crystal; symmetry; system; method; remark; result
trigonal MoHf₂CN₂; P3m1; -; DFT-PBEsol; -; mean density of states in a window of roughly ±0.2 eV centred on EF 0.371 states/eV per atom
TaWSe4; -; sheet; DFT-PBEsol; -; mean density of states in a window of roughly ±0.2 eV centred on EF 0.558 states/eV per atom
trigonal zirconium vanadium oxide ZrVO₄; P3̄m1; -; r2SCAN+rVV10; -; "mean density of states in a window of roughly ±0.2 eV centred on EF 0.394 states/eV per atom; electron spin polarization in an energy window around EF 100 %; largest local spin magnetic moment μ_spin 1.171 Bohr magnetons"
tetragonal tin cadmium oxide SnCdO₂; P4/nmm; keeping the SnZnO₂ lattice; DFT (LDA); -; mean density of states in a window of roughly ±0.2 eV centred on EF 0.188 states/eV per atom
tetragonal strontium hafnium ruthenium oxide Sr₂HfRuO₆; I4/m; +2% equibiaxial strain in (001), other strain components zero; DFT-PBE; -; "mean density of states in a window of roughly ±0.2 eV centred on EF 0.277 states/eV per atom; electron spin polarization in an energy window around EF -98.11 %; largest local spin magnetic moment μ_spin 1.412 Bohr magnetons"
monoclinic Nb₄AsP₃; Cm; +1.6% equibiaxial strain in (100), other strain components zero; DFT-PBE; doubtful; mean density of states in a window of roughly ±0.2 eV centred on EF 0.164 states/eV per atom
trigonal tin silicide SnSi₇; P3m1; (0001)-plane biaxial strain: -1%; rSCAN; -; mean density of states in a window of roughly ±0.2 eV centred on EF 0.070 states/eV per atom
monoclinic SnSi₄CGe₄; Cm; (001)-plane biaxial strain: +1.6%; DFT-r2SCAN; -; "mean density of states in a window of roughly ±0.2 eV centred on EF 0.077 states/eV per atom; energy difference ΔE with respect to the unstrained lattice 5.424 meV/atom; average in-plane stress (tensile positive) 2.747 GPa"
Pb2In; I4/mmm; on the lattice of Hg2In; SCAN; -; "mean density of states in a window of roughly ±0.2 eV centred on EF 0.469 states/eV per atom; average electron speed at the Fermi level 13.38 10⁵ m/s"
NbMoTe4; P-6m2; +3.6% biaxial strain in the (0001) plane, other dimensions held; DFT-PBE; -; mean density of states in a window of roughly ±0.2 eV centred on EF 0.543 states/eV per atom
Rb2WCl6; Fm-3m; -; rSCAN; -; mean density of states in a window of roughly ±0.2 eV centred on EF 1.232 states/eV per atom
Nb; Im-3m; -1.5% biaxial strain in the (001) plane; r2SCAN+SOC; -; "mean density of states in a window of roughly ±0.2 eV centred on EF 1.437 states/eV per atom; average electron speed at the Fermi level 5.843 10⁵ m/s; energy difference ΔE with respect to the unstrained lattice 6.103 meV/atom; average in-plane stress (tensile positive) -3.697 GPa"